Simulation summary

* gaseous VI: PBE0-D3(BJ) energy of the broken-symmetry triplet relative to the quintet 84.8 kJ/mol
* gaseous RuO: r2SCAN-D4//PBE0-D3(BJ) (remark: spin-orbit coupling is treated only roughly) energy of the broken-symmetry triplet relative to the quintet 56.5 kJ/mol, energy of the broken-symmetry singlet relative to the quintet 76.0 kJ/mol